Calculated properties

Task: estimate the scalar-relativistic r2SCAN result for an isolated pair of neutral Br and Hg atoms (lowest electronic state found, spin-unrestricted).
Answer: net number of unpaired spins (1.4 Å apart) 1, net number of unpaired spins (1.5 Å apart) 1, net number of unpaired spins (1.6 Å apart) 1, net number of unpaired spins (1.8 Å apart) 1, net number of unpaired spins (2 Å apart) 1 and net number of unpaired spins (2.2 Å apart) 1